Task: estimate the DFT (PBEsol) result for HgPb2I2Cl2 [Cm] (remark: doubtful: the cell and its end members may not have kept one structure).
Answer: E$_{mix}$ (ref. HgPb$_{2}$Cl$_{4}$ and HgPb$_{2}$I$_{4}$, both C2/m) 0.938 meV atom⁻¹

Task: estimate the DFT (PBEsol) result for HgPb$_{2}$I$_{3}$Cl [Cm] (remark: doubtful: the cell and its end members may not have kept one structure).
Answer: E$_{mix}$ (ref. HgPb$_{2}$Cl$_{4}$ and HgPb$_{2}$I$_{4}$, both C2/m) 8.155 meV atom⁻¹

Task: estimate the vdW-DF-cx result for HgPb2ICl3 [Cm] (remark: doubtful: it includes the strain energy of another functional's geometry).
Answer: E$_{mix}$ (ref. HgPb$_{2}$Cl$_{4}$ and HgPb$_{2}$I$_{4}$, both C2/m) -2.340 meV atom⁻¹